At the r2SCAN shifted to the HSE06 gap level, Ag3F8 (P21/c) shows a refractive index extrapolated to infinite wavelength of 2.02, an electronic dielectric constant of 4.09, an index of refraction at 589 nm of 2.23, a double refraction at long wavelengths of 0.538, an optical birefringence at 589 nm of 0.707 and an E_onset (direct absorption, α = 1/μm) of 2.50 eV.
According to r2SCAN shifted to the HSE06 gap, Cs2U2W2O13 (P-1) has a refractive index extrapolated to infinite wavelength of 1.86, an electronic dielectric constant of 3.45, an index of refraction at 589 nm of 1.90, a double refraction at long wavelengths of 0.058, an optical birefringence at 589 nm of 0.041 and an Abbe number Vd of 26.